DFT results

At the HSE06 level, CsAuTe3 (C2/c) shows a calculated band gap of 1.4 eV.

At the r²SCAN level, infinite-layer CaCuO₂ (+1% uniaxial strain along [100]) shows an electronic DOS in a window of about ±0.2 eV centered on the Fermi energy of 0.174 states/eV per atom, a mean Fermi velocity ⟨v_F⟩ of 6.773 10⁵ m/s, an E_strain of 0.877 meV atom⁻¹ and a uniaxial stress (tension positive) of 2.388 GPa.